Compound	System	Method	Remark	(0/-1) charge transition level above the Si VBM [eV]	Trap depth below the Si conduction band, 0/-1 transition [eV]	ε(0/-1) − E_VBM, a-SiO2 [eV]	Separation between the amorphous SiO2 conduction-band edge and the 0/-1 trap level, EC − Et [eV]
near-interface Si dangling bond backed by three Si, SiO2 on Si(001), model 3	located in Si, interface 2 at a distance of 0.9 Å	HSE06	one site in one model; this method failed its lab check	0.94	0.19	5.08	2.39